* unsupported ultrathin film of rutile-phase TiO2 (P42/mnm) consisting of 6 cation planes parallel to (110), 2×1 cell, bare, doped with 1 Sr for Ti and 1 O vacancy per 38 Å² cell, dopants in the outermost cation layer: PBEsol on r²SCAN+rVV10 geometries (remark: not checked against measurements) solution energy (taking up rock-salt SrO and giving off rutile TiO2) -0.522 eV per Sr, vacuum-level step change ΔΔE_vac (doped minus undoped, dopant side minus opposite side) -1.08 eV
* a free-standing (101) film of 6 cation layers cut from tetragonal (P42/nmc) Hf0.5Zr0.5O2, indexed on a 3.6 × 3.6 × 5.2 Å cell, Hf and Zr in alternate planes, with 2 H2O taken up on each face, doped with 1 Sr for Hf and 1 O vacancy per 45 Å² cell, dopants in the second cation layer at the face with the higher vacuum level before doping: r²SCAN+rVV10 (remark: not checked against measurements; includes a lasting rearrangement of the host) E_sol (from rock-salt SrO, releasing m-HfO2) -0.454 eV per Sr
* freestanding ZrO2 membrane with (111) faces and 6 cation layers, derived from the monoclinic P21/c polymorph, bare, doped with 1 Sr for Zr and 1 O vacancy per 49 Å² cell, dopants in the middle layers: one-shot HSE06 on r²SCAN+rVV10 orbitals and geometries (remark: not checked against measurements) E_sol (from rock-salt SrO, releasing m-ZrO2) 1.308 eV per Sr